We ran PBE on the (100) surface of WTiO4 (space group Cmmm) (13.4 Å film) and found that its surface energy per unit area is 0.75 J/m2.
We ran rigid-ion Morse (force field) on Mg2SnGeO6 (space group Cm) and found that its volume is 11.9 Å³ per atom.
When the (010) orthorhombic SnSiO₄ surface (space group Cmmm, no. 65) (12.9 Å thick) is calculated with HSE06@PBE, the E_vac − E_CBM is 5.34 eV.
When tetragonal LaSi₂NbO₈ (space group I4̄m2, no. 119) is calculated with PBEsol, the lowest zone-centre optic mode frequency (negative when imaginary) is 82.33 cm⁻¹, the mean clamped-ion dielectric constant is 4.614, the mean long-wavelength refractive index is 2.148 and the optical anisotropy Δn (n_e − n_o) is 0.086.
We ran PBEsol on the (001) orthorhombic CoWP surface (space group Pnma, no. 62) (6.7 Å thick) and found that its average nearest-neighbor distance is 2.235 angstrom, its height difference between the highest and lowest nuclei in the film is 5.446 angstrom and its minimum nearest-neighbour distance is 2.139 angstrom.
We ran PET-OMAD-S (machine-learned potential) on orthorhombic Zn₃Ag₅ (space group Amm2, no. 38) and found that its bulk elastic modulus is 110 GPa.
We ran MACE-MPA-0 (machine-learned potential) on rhombohedral NaSbSeTe (space group R3m, no. 160) and found that its volume is 29.6 Å³ per atom.
When a neutral S self-interstitial in rhombohedral InGaS₃ (space group R32, no. 155) (vs. pure elements, 30 atoms/cell) is calculated with PET-MAD-S 1.6 (machine-learned potential), the formation enthalpy is 1.48 eV.
We ran AM05 on a Sn-on-Ti substitution in rhombohedral TiZrCN (space group R3m, no. 160) (x_Sn = 25%) and found that its density of states N(E) averaged over approximately E_F ± 0.4 eV is 0.324 states/eV per atom.
When a neutral missing Na atom (6-fold site) in monoclinic Na₃AlGeSe (space group Cc, no. 9) (vs. pure elements, 24 atoms/cell) is calculated with PBEsol, the formation enthalpy is 1.12 eV.
We ran r²SCAN+rVV10 on the (110) tetragonal TiNiCuZn surface (space group P4mm, no. 99) (6.5 Å thick) and found that its density of states N(E) averaged over approximately E_F ± 0.2 eV is 0.692 states/eV per atom.
When In substituting for Mn in K6MnO4 (space group P63mc) (1 in 4) is calculated with r²SCAN+rVV10 (remark: doubtful: the moment doesn't fit the electron count, so bands are partly filled on this k-mesh), the total spin magnetic moment of the cell is 14.22 Bohr magnetons and the largest single-site spin moment (m_max) is 3.784 Bohr magnetons.